| Compound | Symmetry | Case | Functional | Remark | A_iso(¹⁷⁷Hf) [MHz] | Dipolar ¹⁷⁷Hf hyperfine coupling constant T (A∥ = a_iso + 2T) [MHz] |
|---|---|---|---|---|---|---|
| hafnium oxide HfO2 | #29 | La-for-Hf substitution, charge +1, spin 1, about C1 symmetry, nucleus: Hf with 7 O at 2.02 to 2.30 Å, 5.13 Å from the atom with the most spin, mean of 2 alike | r2SCAN on HSE06 geometries | a lower, rearranged state exists; the defect's images may have set the spin's place; the electron may be partly the host's own; the isotropic part lacks core polarization | -10.6 | -0.46 |